Computed values

[GGA-PBE] H in Rh (c_Ir = 100 ppm, T = 170 °C): Em = 0.480 eV, binding energy to the trap = -0.0126 eV